Simulation summary

compound; method; remark; E_ads at the step foot (vs. free atom, negative = bound) [eV]
single niobium adatom at an A-type step, with its square microfacet, on Ag(111); GGA-PBEsol; "the same calculation in r2SCAN+rVV10 missed its lab check on metal adatoms; the adatom is metastable, as it's lower once it enters or rearranges the surface"; -4.177